Simulation summary

According to r²SCAN, Ti3B2C2 (space group R-3m) has a V/N of 9.5 Å³/atom.
At the r²SCAN level, Ca2YFeO5 (space group P6_3/mmc, No. 194) shows a V/N of 13.5 Å³/atom.
At the r²SCAN level, Mg3HgO4 (space group Pmn2_1, No. 31) shows a V/N of 13.1 Å³/atom.
At the r²SCAN+rVV10 level, rock salt scandium bismuthide shows a V/N of 26.8 Å³/atom.
At the r²SCAN level, Ca2InGaON2 (space group Pnma, No. 62) shows a V/N of 15.0 Å³/atom.
According to r²SCAN, Nb2Mn4Al3C3 (space group Cmcm, No. 63) has a V/N of 12.0 Å³/atom.
At the r²SCAN level, MoGa2Si (space group Cmcm, No. 63) shows a V/N of 15.9 Å³/atom.
According to r²SCAN+rVV10, KAlSiSe4 (space group I222, No. 23) has a V/N of 28.5 Å³/atom.
According to r²SCAN+U, Na4CrOsW2O12 (space group P-1, No. 2) has a V/N of 11.0 Å³/atom.
According to r²SCAN, MnPd8 (space group P-1, No. 2) has a V/N of 14.9 Å³/atom.
At the r²SCAN+U level, CaCuO2 (space group I4_1/amd, No. 141) shows a V/N of 12.1 Å³/atom.
At the r²SCAN+rVV10 level, Zn3NiS5 (space group P2_1, No. 4) shows a V/N of 18.0 Å³/atom.
According to r²SCAN, V2ZnSn2 (space group P4/nmm) has a V/N of 18.8 Å³/atom.
According to r²SCAN, Ca3ScAlSb4 (space group P-43n, No. 218) has a V/N of 29.3 Å³/atom.
According to r²SCAN, Zn2Al2O5 (space group I2_12_12_1, No. 24) has a V/N of 9.5 Å³/atom.
According to GGA-PBEsol, In2B (space group C2, No. 5) has a V/N of 19.4 Å³/atom.
At the r²SCAN level, Pt3AgO (space group Pm, No. 6) shows a V/N of 14.8 Å³/atom.
According to r²SCAN, CoGaB (space group Pmma) has a V/N of 11.0 Å³/atom.
According to r²SCAN+rVV10, Cs3RbPb2Sn2 (space group P23, No. 195) has a V/N of 47.4 Å³/atom.
At the r²SCAN+rVV10 level, La2WO5(O2) (space group P2_1/c, No. 14) shows a V/N of 13.1 Å³/atom.
At the r²SCAN+rVV10 level, ZrSnW3N6 (space group P-3, No. 147) shows a V/N of 12.9 Å³/atom.
At the r²SCAN level, Y2NiSi2 (space group C2/m, No. 12) shows a V/N of 18.9 Å³/atom.
At the r²SCAN level, Sr2Ga3Si4 (space group Cm) shows a V/N of 22.9 Å³/atom.
According to r²SCAN+U+rVV10, tin(IV) selenite (space group P-3, No. 147) has a V/N of 14.4 Å³/atom.
At the r²SCAN level, ZrFe2Cu (space group R3m, No. 160) shows a V/N of 14.2 Å³/atom.
At the r²SCAN level, CaRuSb2Te6 (space group P2/m, No. 10) shows a V/N of 32.2 Å³/atom.
At the r²SCAN+rVV10 level, Au2AgPb (space group Fm-3m) shows a V/N of 20.0 Å³/atom.
According to r²SCAN, Y2Sc3Ni3 (space group Pccn) has a V/N of 20.1 Å³/atom.
According to GGA-PBEsol, Ca2Nd2Sn2O (space group I4/mmm, No. 139) has a V/N of 27.4 Å³/atom.
According to r²SCAN+U+rVV10, PtTiSF6 (space group P-1, No. 2) has a V/N of 14.3 Å³/atom.
At the r²SCAN level, CaCoN (space group P4_2/mmc, No. 131) shows a V/N of 14.9 Å³/atom.
According to r²SCAN+rVV10, YbSiBr6 (space group P-1, No. 2) has a V/N of 35.6 Å³/atom.